Simulation summary

Formula; Case; Method; net magnetization [μB per atom]
F3KMn; (100) film, about 9 Å thick, with H for the outermost F; HSE06; 1.00